HSE06 gives monoclinic MnCa5P4 (space group Cm) (remark: not the ground state) a maximum site-projected spin moment of 4.385 Bohr magnetons.
PBEsol gives a magnesium-on-palladium substitution (Mg(Pd)) in cubic AlPd (space group P2_13) (1 in every 16 substituted) an average DOS within approximately ±0.4 eV of the Fermi level of 0.180 states/eV per atom.